crystal  case  theory  remark  result
α-cristobalite SiO2(101) with 4.9 single silanols per nm²  reaction O-AlMe2* + NH3 → O-AlMe(NH2)* + CH4 (co-reactant's ligand exchange; following O-H* + AlMe3 → O-AlMe2* + CH4; the grafted Al is bonded to one O and one OH of the surface), 1.63 nm² cell  ωB97M-V//r2SCAN+rVV10 with a CCSD(T) cluster correction  r2SCAN+rVV10 missed its lab check on barriers  transition-state energy relative to the adsorbed state 1.08 eV; TS energy vs. separated reactants 0.10 eV; backward barrier from the adsorbed products 0.63 eV
Si(111) terminated with one H per outermost Si atom  etch step (*Si)3SiH + HCl(g) → (*Si)2SiHCl + *SiH (HCl breaking the Si-Si back bond), simulation cell with a 1.15 nm² cross-section parallel to the surface  r2SCAN+rVV10  this method missed its lab check on barriers  ΔE‡ relative to the adsorbed state 1.73 eV; ETS relative to the separated reactants 1.61 eV; reverse reaction barrier 1.61 eV; largest cumulative energy rise between any state and a later one on the reaction pathway 1.73 eV
2×1-reconstructed Si(001), otherwise H-terminated  reaction H* + Cl* → HCl(g) (recombinative desorption) at neighbouring atoms of two dimers in one row (Si-H and Ge-Cl), cell cross-section 2.36 nm² parallel to the surface  rev-vdW-DF2//r2SCAN+rVV10  r2SCAN+rVV10 missed its lab check on barriers; a lower path may exist; the saddle may be that of another motion  forward activation energy 2.39 eV; backward barrier from the adsorbed products 0.01 eV; max(Ej − Ei) over all states i and later states j of the reaction path, including the desorbed state 2.59 eV